{"formula": "orthorhombic Bi2Ca5Sb2", "sg": "Cmce, #64", "xc": "r²SCAN+rVV10", "average QTAIM charge of Ca [e]": 1.38, "average QTAIM charge of Bi [e]": -1.96, "average QTAIM charge of Sb [e]": -1.49}
{"formula": "NaAcSiSe4", "sg": "P21/m", "xc": "r²SCAN+rVV10", "enthalpy of formation [eV atom⁻¹]": -1.4}
{"formula": "triclinic C10H14Br2Ru", "sg": "P-1, #2", "xc": "r²SCAN+rVV10", "electron mass 6° off the [10−1] direction [m₀]": 2.6, "electron mass 9° off the [111] direction [m₀]": 15, "electron mass 12° off the [1−10] direction [m₀]": 18}
{"formula": "rhombohedral zirconium monoarsenide", "sg": "R3m, #160", "xc": "r²SCAN", "optical reflectivity R at 450 nm [%]": 46, "optical reflectivity R at 550 nm [%]": 43, "optical reflectivity R at 633 nm [%]": 47, "optical reflectivity R at 650 nm [%]": 48}
{"formula": "tetragonal MgLaGe2", "sg": "I41/amd, #141", "xc": "r²SCAN", "number of electrons in occupied 5d states per La atom": 2.3, "DOS-weighted average of E − EF over occupied La 5d states [eV]": -2.34, "number of electrons in occupied 4f states per La atom": 0.2, "DOS-weighted average of E − EF over occupied La 4f states [eV]": -1.54, "number of electrons in occupied 4s states per Ge atom": 1.4, "DOS-weighted average of E − EF over occupied Ge 4s states [eV]": -8.93}
{"formula": "Ti17O24N6", "sg": "C2", "xc": "r²SCAN+U", "stiffness coefficient c11 [GPa]": 329, "stiffness coefficient c12 [GPa]": 148, "stiffness coefficient c13 [GPa]": 124, "stiffness coefficient c22 [GPa]": 281, "stiffness coefficient c23 [GPa]": 95.3, "stiffness coefficient c33 [GPa]": 281}
{"formula": "triclinic C12H9ClN2S", "sg": "P-1, #2", "xc": "r²SCAN+rVV10", "sulfur electric field gradient (Vzz) [×10²¹ V/m²]": 19.0, "S-site field-gradient asymmetry parameter": 0.92, "modulus of the sulfur nuclear quadrupole coupling e²Qq/h [MHz]": 31.9, "highest ν_NQR(S) [MHz]": 18.1, "chlorine electric field gradient (Vzz) [×10²¹ V/m²]": 34.3, "Cl-site field-gradient asymmetry parameter": 0.10}
{"formula": "orthorhombic Cu2SiSe3", "sg": "Imm2, #44", "xc": "HSE06", "calculated band gap [eV]": 0.5}
{"formula": "columbite copper niobate", "xc": "r²SCAN", "compression modulus [GPa]": 132}
{"formula": "tetragonal WTi2Zr", "sg": "P4/mmm, #123", "xc": "r²SCAN", "dNN(Ti–W) [Å]": 2.71, "dNN(Zr–Ti) [Å]": 3.04}
{"formula": "Ag4Au4Ge", "sg": "I4/mmm", "xc": "r²SCAN", "average QTAIM charge of Ag [e]": 0.17, "average QTAIM charge of Au [e]": -0.23, "average QTAIM charge of Ge [e]": 0.23}
{"formula": "Y3SeS2", "sg": "P-3m1", "xc": "r²SCAN", "stiffness coefficient c11 [GPa]": 150, "stiffness coefficient c12 [GPa]": 51.3, "stiffness coefficient c13 [GPa]": 78.6, "stiffness coefficient c33 [GPa]": 125, "stiffness coefficient c44 [GPa]": 73.8, "stiffness coefficient c14 [GPa]": 36.3}
{"formula": "orthorhombic RhAsO4", "sg": "Cmmm, #65", "xc": "r²SCAN", "ρλ along the worst axis [×10⁻¹⁶ Ω m²]": 144}
{"formula": "monoclinic VRb2Se3", "sg": "C2/m, #12", "xc": "r²SCAN+rVV10", "energy separation to the next valence band of the same spin [eV]": 0.01}
{"formula": "tetragonal AgMg4", "sg": "I4/m, #87", "xc": "r²SCAN", "unscreened Drude ħω_p [eV]": 6.66, "minimum unscreened plasma energy over polarizations [eV]": 6.22, "lowest plasmon energy [eV]": 10.61, "localized surface plasmon resonance quality factor −ε1/ε2 at 633 nm": 1.9, "solar-weighted absorptance of an optically thick sample [%]": 16, "visible light transmittance of a 10 nm film [%]": 19}
{"formula": "Mn2SnF8", "sg": "C2/m", "xc": "r²SCAN+U", "B/G ratio": 2.57, "speed of sound (longitudinal) [km/s]": 4.54, "speed of sound (transverse waves) [km/s]": 2.30, "Debye-averaged speed of sound [km/s]": 2.57, "Debye temp. [K]": 329, "κ_min [W/mK]": 0.93}